Calculated properties

In₃₂AsP₃₁ in P-43m by r2SCAN+rVV10 => B0 70 GPa
wurtzite InP in P6₃mc by HSE06 with spin-orbit coupling => difference between the direct and fundamental band gaps (HSE06+SOC) 0.00 eV, Eg(HSE06) − Eg(HSE06+SOC) 0.03 eV
Ag₂CuSbSe₄ in I-42m, (211)-oriented surface by r2SCAN+rVV10 => surface energy σ 0.42 J m-2
Ba2MgTi3O9 in P4/mmm by r2SCAN+rVV10 => crystallographic density Dx 5.38 g/cm3, E_hull (compound itself excluded from the hull) 172 meV per atom, cohesion energy 6.35 eV/atom
Hf2RuOs in Fm-3m, (111) surface by r²SCAN => surface energy σ 2.92 J m-2
intermetallic HoFe₄Al₈ in I4/mmm by r²SCAN (remark: 4f moments left out) => net spin moment 0.54 μ_B/atom
titanium silver nitride (Ti₄AgN₂) in Cmcm by r²SCAN => net spin moment 0.00 μ_B/atom
GeVO₄ in Cmmm by r2SCAN+U => largest local moment 0.79 μ_B, magnetization 0.00 T, lowest energy among non-FM spin configurations, referenced to FM -12 meV per magnetic atom
Li2CdGeS4 in Pmn21, (010) surface by r2SCAN+rVV10 => semi-local DFT electron affinity (EA) 3.44 eV, IE (semilocal DFT) 6.27 eV
BaYCuS3 in Cmcm by HSE06 => minimum site-exchange energy of two unlike atoms 2.65 eV
BaSr5O6 in C2/m by r²SCAN => elongation of the equilibrium crystal shape 1, particle flatness (Wulff model) 1.001, Wulff area fraction of the main facet family 67 %, mean specific surface energy of the Wulff polyhedron 0.56 J m-2, ΔEf (5 nm particle) -2.831 eV/atom, Wulff shape sphericity Ψ 0.81
intermetallic Ta₃Tc in P4/mmm by r²SCAN => formation enthalpy -0.32 eV/atom
ordered MgTe₀.₇₅S₀.₂₅ in Pmm2, interstitial O (Oᵢ) by r2SCAN+rVV10 => binding energy for single-O insertion 1.40 eV, volume change on inserting one O atom 1.1 Å3, change in total magnetization of the cell upon insertion of one O atom 0.00 μ_B
MoSeS in P-3m1, Mo-site vanadium by r2SCAN+rVV10, against HSE06's band edges => acceptor ionization energy 0.10 eV, ionisation energy of the defect's deepest level with respect to the closer band edge 0.10 eV
intermetallic ScPtIn in P-62m, (30-32)-oriented surface by r²SCAN => surface energy σ 1.27 J m-2
Pt2Ge3 in Pnma, (210) surface by r²SCAN => vacuum work function 4.70 eV